{"formula": "polar Pca2₁ HfO2 containing Nd on 6.25% of cation sites together with compensating O-site vacancies on 1.56% of O sites", "case": "(001) film, -2% biaxial strain, Hf30Nd2O63 SQS cell, homogeneous polarization switching via Pbcm with O crossing the cation planes", "xc": "r²SCAN", "remark": "not checked against measurements", "polarization reversal barrier [meV per formula unit]": 152.0, "energy of the polarization-reversed state with respect to the starting state, for a fixed dopant arrangement [meV per formula unit]": 4.5, "switched charge density along c divided by two (P_s) [μC cm⁻²]": 66.6}